Simulation summary

When Ag2ZnSiS2Se2 (space group Fmm2) is calculated with DFT (LDA) (remark: doubtful: it includes the strain energy of another functional's geometry), the ΔH$_f$ is -0.39 eV per atom.
When Ga$_3$PtSc$_2$ (space group P3m1, No. 156) is calculated with DFT (LDA), the ΔH$_f$ is -0.85 eV per atom.
When AsBrCl$_5$MgRb (space group P1, No. 1) is calculated with BEEF-vdW, the ΔH$_f$ is -1.47 eV per atom.
When Al$_3$As$_2$GaN$_2$ (space group Cmm2, No. 35) is calculated with DFT (LDA) (remark: doubtful: it includes the strain energy of another functional's geometry), the ΔH$_f$ is -0.60 eV per atom.
We ran DFT-HSE06 on ScCuSe2 (space group C2/m) and found that its ΔH$_f$ is -1.34 eV per atom.
When AuPtSr$_4$ (space group P4/mmm, No. 123) is calculated with DFT-HSE06 (remark: doubtful: it includes the strain energy of another functional's geometry), the ΔH$_f$ is -0.56 eV per atom.
When HgSn2ZnTe4 (space group C2/m) is calculated with DFT-r2SCAN, the ΔH$_f$ is -0.20 eV per atom.
We ran PET-OMAD-S (machine-learned potential) on Cu$_2$Ga$_2$ScY (space group P$\bar{3}$m1, No. 164) and found that its ΔH$_f$ is -0.55 eV per atom.
We ran DFT-r2SCAN on MoRh6Al (space group P4/mmm) and found that its ΔH$_f$ is -0.42 eV per atom.
When Zn2GaPN4 (space group I-4) is calculated with PET-OMAD-S (machine-learned potential), the ΔH$_f$ is -0.57 eV per atom.
When MnPd$_5$ (space group Cmmm, No. 65) is calculated with DFT-PBEsol, the ΔH$_f$ is -0.13 eV per atom.
When Pd$_2$Ti$_3$Zn (space group P4mm, No. 99) is calculated with MACE-MPA-0 (machine-learned potential) (remark: doubtful: it relaxed to a cell whose proportions differ from the given one's by over 8%), the ΔH$_f$ is -0.44 eV per atom.
We ran revTPSS on Al$_2$H$_2$Sr (space group P$\bar{3}$m1, No. 164) (remark: doubtful: it includes the strain energy of another functional's geometry) and found that its ΔH$_f$ is -0.33 eV per atom.
We ran DFT-r2SCAN on Ca4P2ClBr (space group P2/m) and found that its ΔH$_f$ is -1.89 eV per atom.
When NiCo2Pt (space group P4/mmm) is calculated with SevenNet-l3i5 (machine-learned potential), the ΔH$_f$ is -0.09 eV per atom.
We ran DFT-HSE06 on TiNbCr4 (space group F-43m) and found that its ΔH$_f$ is 0.63 eV per atom.
We ran DFT-HSE06 on NbIr3 (space group P63/mmc) and found that its ΔH$_f$ is -0.78 eV per atom.
We ran r2SCAN+D4 on Cd5STe4 (space group R3m) (remark: doubtful: it includes the strain energy of another functional's geometry) and found that its ΔH$_f$ is -0.57 eV per atom.
When YIn2GaO6 (space group P-6m2) is calculated with DFT-r2SCAN, the ΔH$_f$ is -2.26 eV per atom.
When Ge$_2$MoTaV$_2$ (space group P4mm, No. 99) is calculated with DFT-HSE06 (remark: doubtful: it includes the strain energy of another functional's geometry), the ΔH$_f$ is -0.37 eV per atom.
When CuNbZn (space group P$\bar{6}$m2, No. 187) is calculated with vdW-DF3-opt1, the ΔH$_f$ is 0.00 eV per atom.
We ran r2SCAN+rVV10 on D019 Ir$_3$W and found that its ΔH$_f$ is -0.37 eV per atom.
When AuLa$_2$Pt (space group R3m, No. 160) is calculated with DFT-PBEsol, the ΔH$_f$ is -0.86 eV per atom.
We ran MACE-MPA-0 (machine-learned potential) on Zn3Al2S5Se (space group R3) and found that its ΔH$_f$ is -0.90 eV per atom.
When Bi$_3$Mn$_6$S$_2$Se (space group C2/m, No. 12) is calculated with DFT-HSE06, the ΔH$_f$ is -0.50 eV per atom.
We ran DFT (LDA) on InPdRhY (space group F$\bar{4}$3m, No. 216) and found that its ΔH$_f$ is -0.78 eV per atom.
We ran r2SCAN+rVV10+SOC on Hf2Ga (space group I4/mcm) and found that its ΔH$_f$ is -0.48 eV per atom.
We ran WC on NaLi2Lu3S6 (space group C2/m) (remark: doubtful: it includes the strain energy of another functional's geometry) and found that its ΔH$_f$ is -1.87 eV per atom.
We ran DFT-PBEsol on CoCd3O4 (space group Pmmm) and found that its ΔH$_f$ is -0.85 eV per atom.
We ran PET-MAD-S 1.6 (machine-learned potential) on NbAl2 (space group P2/m) and found that its ΔH$_f$ is -0.28 eV per atom.
We ran DFT-PBEsol on BaO$_3$Pd (space group P6$_3$mc, No. 186) and found that its ΔH$_f$ is -1.60 eV per atom.
When TaTi$_5$ (space group P$\bar{6}$2m, No. 189) is calculated with DFT-PBEsol, the ΔH$_f$ is 0.06 eV per atom.